DFT results

With transition-state theory on optB88-vdW//r2SCAN+rVV10, we obtain for the reaction [CHO2]* + Ru(EtCp)2 → EtCp* + [CHO2]Ru(EtCp) (Ru(EtCp)2 = bis(ethylcyclopentadienyl)ruthenium) at a full inhibitor layer of HCOOH (bound by HCOOH + OH* → CHO2* + H2O; 4.1 per nm²) on amorphous SiO2 with 4.1 OH/nm² (1.45 nm² cell, gas at 10 Pa) (remark: not checked against measurements; from a constrained structure, not a true saddle; one patch of a glass that a learned potential made; the slab has a lower form; with estimated vibrations) a Arrhenius activation energy of the reaction from the adsorbed state (250 °C) of 3.22 eV, a log10 of the rate constant of the reaction from the adsorbed state in s⁻¹ (250 °C) of -19.9, a log10 of the reverse rate constant in s⁻¹ (250 °C) of 1.7 and a log10 of the reaction probability per collision (250 °C) of -29.1.